{"compound": "CMn2Sc2Si2", "space_group": "I4/mmm", "system": "(100) surface plane, 7.5 Å thin film", "method": "PBEsol", "E_surf [J/m2]": 1.94}
{"compound": "Hf3Sc3Au8", "space_group": "Amm2", "method": "OFR2", "remark": "doubtful: it includes the strain energy of another functional's geometry", "formation energy from the elements [eV per atom]": -0.65}
{"compound": "Pt3Rh", "space_group": "I4/mmm", "system": "Au_Rh center, 1/8 substitution", "method": "r2SCAN", "substitution energy [eV]": 0.46}
{"compound": "V2PdAuS4", "space_group": "P-3m1", "method": "PBEsol+DMFT", "maximum dynamically screened moment of a d shell in the paramagnetic state [Bohr magnetons]": 0.216, "maximum short-time (τ = 0) d-shell moment [Bohr magnetons]": 1.815}
{"compound": "OSc6Sn2", "system": "film with its surfaces parallel to the (0001) planes, film thickness ~10 Å, plane indexed on the ordered lattice", "method": "optB88-vdW", "density of electronic states g(E) within roughly 0.2 eV on either side of the Fermi level [states/eV per atom]": 1.333}
{"compound": "In2Pt", "space_group": "Fm-3m", "system": "(311) surface plane, 7.7 Å thin film", "method": "PET-OMat-S (machine-learned potential)", "E_surf [J/m2]": 0.90}
{"compound": "AlBNb4", "space_group": "P4/mcc", "method": "PBEsol", "density of electronic states g(E) within roughly 0.4 eV on either side of the Fermi level [states/eV per atom]": 0.572, "VRH shear modulus G [GPa]": 106.1, "VRH-averaged elastic modulus E [GPa]": 268.9, "second-order elastic constant C11 [GPa]": 285.0, "second-order elastic constant C12 [GPa]": 156.2, "second-order elastic constant C13 [GPa]": 130.3}
{"compound": "B2 RuV", "system": "Hf_Ru center, 12.5% Hf substitution", "method": "WC", "density of electronic states g(E) within roughly 0.4 eV on either side of the Fermi level [states/eV per atom]": 1.336}
{"compound": "Hg2STe2Zn", "space_group": "P3m1", "system": "Li_Hg center (next to 4 Te), 1/8 substitution", "method": "PBEsol", "remark": "doubtful: the moment doesn't fit the electron count, so bands are partly filled on this k-mesh", "total spin magnetic moment of the cell [Bohr magnetons]": 0.589, "max. atomic spin moment m_s [Bohr magnetons]": 0.085}
{"compound": "Mo3S7SeTi", "space_group": "Pm", "system": "V_S[0] center (site 3 of 7), 24-atom simulation cell, with respect to the elemental phases", "method": "rVV10", "E_form [eV]": 2.37}
{"compound": "K2PdS2", "space_group": "Pbam", "system": "(100) surface plane, 10.2 Å thin film", "method": "HISS", "theoretical E_gap [eV]": 1.68}
{"compound": "Cl6CsPbTl", "space_group": "P312", "system": "(11-20) surface plane, 14.4 Å thin film", "method": "TM", "remark": "doubtful: it includes the strain energy of another functional's geometry", "E_surf [J/m2]": 0.09}